Computed values

Q: What does r²SCAN give for Mn substituting for Al at the coincidence interface of IrAl(110) with Ta-terminated WC-type TaN(0001) (one solute atom per 1.14 nm², matched at 9:16 surface cells, rotated by 5.9°, TaN strained by -0.4% and -4.2%) (remark: not checked against measurements; an idealized interface, with no sites tried inside the TaN; the host has moments that may be an artifact; the conductor would break within itself first)?
A: The surface segregation energy from a substitutional site in bulk IrAl to the TaN fracture surface (negative if favorable) is 2.96 eV.